Calculated properties

| Formula | Symmetry | System | Method | Result |
|---|---|---|---|---|
| orthorhombic PdNiGe2 | Pmn21 | (100) slab, 5.3 Å thin film | DFT-r2SCAN | D(E) averaged from about 0.2 eV below to about 0.2 eV above E_F 0.425 states/eV per atom |
| CuGa2SiN4 | P-6m2 | - | DFT (LDA) | D(E) averaged from about 0.4 eV below to about 0.4 eV above E_F 0.167 states/eV per atom |
| hexagonal MnPdGe | P-62m | - | AM05 | D(E) averaged from about 0.4 eV below to about 0.4 eV above E_F 0.424 states/eV per atom; spin polarization around the Fermi energy -43.22 %; maximum site-projected spin moment 3.313 Bohr magnetons |
| wurtzite Si0.5Ge0.5 | - | - | HSE06@PBE | calculated lowest direct bandgap 1.036 eV |